HSE06 predicts that Al(La) in hexagonal La2O3 (charge +1, spin 1/2, about Cs symmetry, nucleus: La with 7 O at 2.34 to 2.80 Å, 2.8 Å from the atom with the most spin, mean of 2 alike) (remark: the isotropic part lacks core polarization) has an isotropic hyperfine constant a_iso of ¹³⁹La of -10.7 MHz and an anisotropic ¹³⁹La hyperfine coupling constant b (A∥ = a + 2b) of -1.01 MHz.